{"formula": "Ru3IrZnGa3", "sg": "R-3m", "xc": "DFT-r2SCAN", "net magnetic moment μ [μB per atom]": 0.15}
{"formula": "PbMg16Hf15N32", "sg": "P-4m2", "xc": "DFT-r2SCAN", "net magnetic moment μ [μB per atom]": 0.00}
{"formula": "AsO2F", "sg": "Cc", "xc": "r2SCAN+rVV10", "calculated density [g/cm^3]": 5.00, "energy above the convex hull of competing phases [meV per atom]": 169, "E_coh [eV/atom]": 3.83}
{"formula": "Lu2O2Te", "sg": "Pmmn", "xc": "DFT-PBEsol", "calculated density [g/cm^3]": 9.01, "energy above the convex hull of competing phases [meV per atom]": 37}